SCAN gives a neutral vacancy on the Sb sublattice in a sheet of CdSbSe$_3$ (30-atom cell, from the pure elements) (remark: doubtful: it includes the strain energy of another functional's geometry) a formation energy of 1.98 eV.

WC gives the (010) ordered Sc$_{0.6}$Al$_{0.4}$N surface (space group Immm, No. 71) (6.6 Å film) a calculated lowest direct band-gap energy E$_{dir}$ of 0.837 eV.

optB86b-vdW predicts that a slab model of the (100) surface of NbAsP (about 8 Å thick (on the ordered crystal's own axes), with Sb for the outermost As) has an electron work function of 4.04 eV.

r²SCAN+D3(BJ) predicts that Al (space group Fm$\bar{3}$m, No. 225) has a DOS near E$_F$ (about ±0.2 eV) of 0.343 states/eV per atom and a mean Fermi speed of 15.39 10⁵ m/s.

PBE gives a neutral O self-interstitial in CdO (space group Fm$\bar{3}$m, No. 225) (32-atom cell) a maximum displacement of a host atom from its unrelaxed position of 0.709 Å.

PBEsol predicts that K2BrCl (space group P4/mmm) has an a of 5.414 Å and a c lattice constant of 3.835 Å.

PBEsol predicts that Y$_3$TaO$_7$ (space group Cmcm, No. 63) has a ΔH$_f$ of -3.51 eV/atom.

PBE+D3(BJ) predicts that a Cl substitutional on O (site 2 of 3) in CrO$_3$ (space group Ama2, No. 40) (1 in 24) has a total magnetic moment per cell of 1.003 μB and a maximum spin magnetic moment on a single atom of 0.887 μB.

r²SCAN predicts that a slab model of the (100) surface of Ba$_2$PdO$_3$ (about 10 Å thick, with Sr for the outermost Ba) has an electron work function of 2.74 eV.

PBEsol predicts that the (110) cubic ZrN surface (9.6 Å film) has a DOS near E$_F$ (about ±0.2 eV) of 0.347 states/eV per atom.

In the lab, bulk SiO2 (hexagonal, P3121) shows a band gap of 8.9 eV (direct). PBE+D3 gives the (0001) alpha-quartz SiO$_2$ surface (space group P3$_1$21, No. 152) (7.4 Å film) a calculated energy band gap of 3.65 eV.

PBEsol predicts that a neutral H vacancy in PbHCl (space group P63/mmc) (24-atom cell, from the pure elements) has a formation energy of -0.26 eV.

PBE gives CrFeNi$_4$S$_8$ (space group F$\bar{4}$3m, No. 216) a volume per atom of 15.2 Å³/atom.

PBEsol gives MgCd2C3N6 (space group C2/m) a B$_0$ of 99 GPa.

PBEsol gives a 2D form of Hf$_2$SnS$_3$Se$_3$ (remark: doubtful) a lattice constant b of 19.18 Å.

PBEsol predicts that the (010) MoFeAl$_6$ surface (space group C2/m, No. 12) (5.5 Å film) (remark: doubtful) has an average distance from each atom to its closest neighbor of 2.583 Å, a separation of the film's two opposite outermost atomic planes of 3.978 Å and a min. internuclear distance of 2.427 Å.

r²SCAN predicts that a Mg substitutional on Y in M-YTaO$_4$ (1 in 4) has an a of 6.959 Å, a lattice constant b of 10.92 Å, a c lattice constant of 5.015 Å, an average distance from the dopant site to its 8 nearest neighbors of 2.356 Å and a ΔV/V (per-atom volumes) of -1.756 %.

LDA gives a neutral vacancy on the Ta sublattice in Ta$_2$NbAl$_9$ (space group C2/m, No. 12) (36-atom cell, from the pure elements) a formation energy of 2.00 eV.

PBEsol gives the (11$\bar{2}$0) AuNiPdSn surface (space group P3m1, No. 156) (4.0 Å film) a DOS near E$_F$ (about ±0.2 eV) of 0.671 states/eV per atom.

PBEsol predicts that the (001) α-cristobalite GeO$_2$ surface (space group P4$_1$2$_1$2, No. 92) (10.8 Å film) has a VBM depth below vacuum of 8.06 eV.

HSE06 predicts that the (11$\bar{2}$0) ordered Ge$_{0.25}$Si$_{0.75}$ surface (space group P3m1, No. 156) (7.7 Å film, hydrogen-capped) has a conduction band minimum below the vacuum level of 2.91 eV.

PBE predicts that Sr$_2$HgSn (space group I4/mmm, No. 139) has an a of 5.747 Å, a c lattice constant of 8.051 Å, a density of 6.177 g/cm3, an average distance from each atom to its closest neighbor of 3.508 Å and an average distance d$_{avg}$ from Sr to the 8 nearest atoms of 3.508 Å.

PET-MAD-S 1.6+D3(BJ) (machine-learned potential) predicts that a 2D form of monoclinic GaTe (2 layers) has a cleavage energy of 0.28 J/m².

PET-OMat-S (machine-learned potential) gives the (010) surface of Sb4Se3Te3 (space group C2/m) (8.3 Å film) a surface energy per unit area of 0.18 J/m².

HSE03 predicts that a Pb substitutional on Bi (site 1 of 2) in a sheet of Bi$_2$InSbTe$_6$ (1 in 4) has a calculated E$_{gap}$ (HOMO-LUMO) of 0.000 eV.

PBE predicts that MoNi$_4$ (space group I4/m, No. 87) (remark: doubtful: it includes the strain energy of another functional's geometry) has a ΔH$_f$ of -0.07 eV/atom.

PBEsol predicts that the (010) ordered TaAs$_{0.5}$P$_{0.5}$ surface (space group Imm2, No. 44) (6.8 Å film) has a DOS near E$_F$ (about ±0.2 eV) of 0.526 states/eV per atom.

r²SCAN gives the (11$\bar{2}$0) Al$_2$O$_3$ surface (space group R3m, No. 160) (10.6 Å film) an average distance from each atom to its closest neighbor of 1.802 Å, a separation of the film's two opposite outermost atomic planes of 10.14 Å and a min. internuclear distance of 1.696 Å.

PBE0@PBE gives beta-Ge$_3$N$_4$ a calculated energy band gap of 3.87 eV.

LDA gives the (010) surface of TiCoSi4 (space group Amm2) (6.9 Å film) (remark: doubtful: it includes the strain energy of another functional's geometry) a surface energy per unit area of 1.52 J/m².

PBEsol gives a neutral vacancy on the Sn sublattice in ordered Sn$_{1.5}$Ge$_{1.5}$N$_4$ (space group P$\bar{6}$, No. 174) (28-atom cell) a total magnetic moment per cell of 4 μB and a maximum spin magnetic moment on a single atom of 0.887 μB.

r²SCAN+rVV10 predicts that a Pb substitutional on Al in CoAl$_3$ (space group Pm$\bar{3}$m, No. 221) (1 in 24) (remark: doubtful: it includes the strain energy of another functional's geometry) has a substitutional energy of 2.98 eV.